{"formula": "TiNbCAs", "sg": "P-3m1", "case": "nitrogen atom occupying a carbon lattice site (next to 6 Nb), 1/8 substitution", "xc": "AM05", "density of states within about 0.4 eV of the Fermi level [states/eV per atom]": 0.303}
{"formula": "PuIn(110) surface", "sg": "P4/mmm", "case": "6.6 Å thick", "xc": "DFT-HSE06", "remark": "doubtful: it includes the strain energy of another functional's geometry", "surface energy [J/m2]": 0.6}